First-principles data

A Ge atom (in GeH; bonded to H, and to 4 Ta of the surface) of reacted GeH4 (split into GeH (on Ta) and 3 × H (on Ta)) on bare Ta(110) (coverage 0.81 per nm²) was studied in r2SCAN+rVV10 (remark: other products may be lower), where its bond length Ge-H equals 1.53 Å, its shortest bond length Ge-Ta (to the surface) equals 2.56 Å, its longest bond length Ge-Ta (to the surface) equals 2.92 Å and its height above the adsorbate-free surface's top heavy atom equals 1.9 Å.